r2SCAN gives Na2InScS4 [P-3m1] a lowest optical phonon at the zone centre (negative if imaginary) of 40.49 cm⁻¹, a mean electronic relative permittivity of 5.359, a long-wavelength refractive index (mean over directions) of 2.315 and a birefringence (extraordinary less ordinary index) of -0.344.